Computed values

Within r2SCAN+rVV10, an isolated Al$_2$O$_3$(100) slab of 3 cation layers built from the θ phase (C2/m) (Miller indices referred to a 11.8 × 2.9 × 5.6 Å cell, clean surface) (remark: not checked against measurements) is found to have a diagonal component of the surface stress tensor along the 2.90 Å cell edge (tension positive) of 2.14 N/m, a surface stress τ transverse to the 2.90 Å unit-cell edge (τ > 0 tensile) of 3.82 N/m and a magnitude of the surface shear stress along the 2.90 Å cell edge of 0.00 N/m.